Simulation summary

- C10H9ClN4OS (P-1): hybrid DFT (HSE06) computed E_gap 3.74 eV